First-principles data

Task: estimate the r2SCAN result for ordered Fe3Al2.5Ga1.5 in Pm (remark: doubtful).
Answer: mean first-shell distance at the Fe site 2.627 Å